amorphous SiO2 (4.1 OH/nm²), etch step (*O)3Si(OH) + HF(g) + NH3(g) → (*O)3SiF + H2O(g) + NH3(g) (HF replacing OH, with NH3 as the proton's relay), at a site where one Si atom starts bonded to O at 1.59, O at 1.61, O at 1.64, O at 1.65 Å, 1.45 nm² cell
functional: ωB97M-V//r²SCAN+rVV10
remark: not checked against measurements; one patch of a glass that a learned potential made; one site of one small amorphous model; the surface is metastable, as it has a lower form
initial-state coadsorption energy E_coads for both molecules (negative values indicate binding): -1.61 eV
energy of reaction between the separated reactants and the separated products: -0.33 eV
reaction energy from the separated reactants to the adsorbed products, before desorption: -1.48 eV
desorption energy of the two gaseous products together: 1.15 eV